compound & space group & case & functional & remark & result \\
\hline
KNa$_{2}$Au$_{3}$BiSb & R3m & - & WC & doubtful: the gap is so narrow that the bands may be crossed or inverted & calculated smallest direct gap 0.250 eV \\
Al$_{4}$BP$_{5}$ & R3m & - & DFT (LDA) & - & volume 18.4 Å³/atom \\
BeHF & I2$_{1}$2$_{1}$2$_{1}$ & ε$_{biax}$ = -2% in the (100) plane & DFT (r2SCAN) & - & longest distance from F to its first shell of neighbours 1.544 Å; strain normal to the (100) plane 0.049 % \\
BaAuO$_{4}$ & P-1 & lattice fixed to that of BaCuO$_{4}$ & DFT-PBEsol & - & calculated band gap 0.59 eV \\
zinc-blende SiGe & F-43m & +1.2% shear strain between [001] and [110] & GFN1-xTB (tight binding) & - & energy relative to the unstrained cell 0.468 meV/atom; shear stress 0.586 GPa \\
Mg4Zn2S4TeSe & Cm & - & r²SCAN+D4 & - & mean electronic relative permittivity 4.665; long-wavelength refractive index (mean over directions) 2.160 \\
MgHgS$_{2}$ & R3m & - & GLLB-SC & - & mean electron effective mass 0.16 m_e \\
K$_{2}$Zn$_{2}$PAs & P-6m2 & - & MS2 & - & calculated band gap 0.82 eV \\